At the harmonic transition-state theory on rev-vdW-DF2 level, the reaction of adsorbed Ir(CH<sub>2</sub>CHCH<sub>2</sub>)<sub>3</sub> with adsorbed O to give adsorbed Ir(CH<sub>2</sub>CHCH<sub>2</sub>)<sub>2</sub>(CH<sub>2</sub>CCH<sub>2</sub>) and adsorbed OH on Ir(111) pre-covered with 7.4 O atoms per nm² (simulation cell of 1.61 nm² in the surface plane) (remark: this method missed its lab check on clean surfaces' barriers; the barrier may be too low, as DFT didn't follow the whole path; may be too fast, as any rise to the separated fragments isn't counted) shows a base-10 logarithm of the per-site forward rate constant in s⁻¹ at 200 °C and unit coverages of 8.0, a base-10 logarithm of the per-site forward rate constant in s⁻¹ at 300 °C and unit coverages of 8.8 and a base-10 logarithm of the per-site forward rate constant in s⁻¹ at 400 °C and unit coverages of 9.3. According to harmonic transition-state theory on RPBE//rev-vdW-DF2, the reaction Ru(chd)(CO)3* → Ru(cyclo[CH2CHCHCHCHCH])(CO)3* + H* on Ru(10-15) (chd: 1,3-cyclohexadiene) (remark: the barrier may be far too high, as the path may not begin at the reactant's lowest pose; it probably has a faster way to split) has a 200 °C forward rate constant, log10(k/s⁻¹) of -4.2, a 300 °C forward rate constant, log10(k/s⁻¹) of -1.3 and a 400 °C forward rate constant, log10(k/s⁻¹) of 0.7. According to harmonic transition-state theory on RPBE//rev-vdW-DF2, the reaction of adsorbed hfac with adsorbed NH<sub>3</sub> to give adsorbed Hhfac and adsorbed NH<sub>2</sub> on Rh(100) (Hhfac: hexafluoroacetylacetone (enol), hfac: hexafluoroacetylacetonate) (remark: a lower minimum lies just before the saddle) has a base-10 logarithm of the per-site forward rate constant in s⁻¹ at 200 °C and unit coverages of 2.6, a base-10 logarithm of the per-site forward rate constant in s⁻¹ at 300 °C and unit coverages of 4.1 and a base-10 logarithm of the per-site forward rate constant in s⁻¹ at 400 °C and unit coverages of 5.1.